Simulation summary

ungemachite (K₃Na₈Fe(NO₃)₂(SO₄)₆·6H₂O), (0001) surface
functional: r²SCAN+U+rVV10
surface energy γ: 0.36 J m-2

Al₂AuZr in No. 123, (1 1 0) surface
functional: r²SCAN
surface energy γ: 1.79 J m-2

strontium dialuminate in No. 15, (1 1 1) surface
functional: r²SCAN+rVV10
surface energy γ: 1.40 J m-2

Nb₁₄S₅ in No. 62, (1 0 1) surface
functional: GGA-PBEsol
surface energy γ: 1.92 J m-2